{"formula": "InGaZnO4 in the amorphous state", "case": "O atom (neighbours Ga at 1.85 Å (which has 4 O), Zn at 1.87 Å (3 O), In at 2.27 Å (6 O), In at 2.39 Å (6 O); 3.02 Å from the defect) at an O vacancy (charge 0; the missing O was bonded to 2 Ga and 1 Zn; nearest metals Ga at 1.6 Å, Ga at 1.6 Å, Zn at 2.0 Å, Zn at 3.8 Å and In at 3.8 Å)", "xc": "LAK with a full core hole on r2SCAN geometries", "remark": "such values missed their lab check; a learned potential made the glass", "O K-edge NEXAFS onset shift referenced to the same atom without the defect [eV]": -0.58, "O K-edge NEXAFS centroid shift referenced to the same atom without the defect [eV]": 0.04}